DFT results

| compound | symmetry | case | theory | result |
|---|---|---|---|---|
| VZn₂Al | P4/mmm | at the lattice parameters of NbZn₂Al | HSE06 hybrid DFT | frequency of the lowest Γ-point optical mode (negative values denote imaginary frequencies) 138.2 cm^-1 |
| MoRh₂Cu | I4/mmm | - | r2SCAN meta-GGA | frequency of the lowest Γ-point optical mode (negative values denote imaginary frequencies) 159.1 cm^-1 |
| NbCu₂ | Immm | at the lattice parameters of NbNi₂ | PET-OMat-S (machine-learned potential) | frequency of the lowest Γ-point optical mode (negative values denote imaginary frequencies) 179.3 cm^-1 |
| NbRu₂Cu | P4/mmm | - | DFT (PBEsol) | frequency of the lowest Γ-point optical mode (negative values denote imaginary frequencies) 158.6 cm^-1; e-ph resistivity at 300 K (I ∥ ab) 15.63 μΩ·cm; phonon-limited resistivity along the c axis at 300 K 21.87 μΩ·cm; EPC constant λ 0.398; electron MFP at 300 K 5.136 nm |
| MoVRuC | P3̄m1 | - | DFT (PBEsol) | frequency of the lowest Γ-point optical mode (negative values denote imaginary frequencies) 61.56 cm^-1; e-ph resistivity at 300 K (I ∥ ab) 33.66 μΩ·cm; phonon-limited resistivity along the c axis at 300 K 46.15 μΩ·cm; EPC constant λ 0.629; electron MFP at 300 K 2.733 nm |
| Hf₂Cr₃Mn | R3̄m | - | PET-OMat-S (machine-learned potential) | frequency of the lowest Γ-point optical mode (negative values denote imaginary frequencies) 157.5 cm^-1 |
| CaPb₄S₅ | Immm | - | PET-OMAD-S (machine-learned potential) | frequency of the lowest Γ-point optical mode (negative values denote imaginary frequencies) 38.37 cm^-1 |
| AuZn₅ | P6̄2m | under an applied pressure of 2.5 GPa | PET-OMAD-S (machine-learned potential) | frequency of the lowest Γ-point optical mode (negative values denote imaginary frequencies) 84.68 cm^-1 |
| Sr₃Ca₃SnS₈ | R3̄m | - | PET-OMAD-S (machine-learned potential) | frequency of the lowest Γ-point optical mode (negative values denote imaginary frequencies) 71.25 cm^-1 |
| ordered Ga₀.₅Al₀.₅P | P4̄m2 | under an applied pressure of 3 GPa | r2SCAN meta-GGA | frequency of the lowest Γ-point optical mode (negative values denote imaginary frequencies) 124.5 cm^-1; average κL at 300 K 60.42 W/mK; lattice contribution to the thermal conductivity normal to the c axis at 300 K 64.56 W/mK; lattice contribution to the c-axis thermal conductivity at 300 K 52.16 W/mK; direction-averaged lattice contribution to the thermal conductivity at 300 K with every element isotopically pure 62.12 W/mK |
| Ge₅Si₂C | P3m1 | -0.75% strain applied along the [112̄0] axis | DFT (PBEsol) | frequency of the lowest Γ-point optical mode (negative values denote imaginary frequencies) 57.32 cm^-1 |
| ordered Al₀.₈Ga₀.₂N | Immm | - | HSE06 hybrid DFT | frequency of the lowest Γ-point optical mode (negative values denote imaginary frequencies) 175.6 cm^-1 |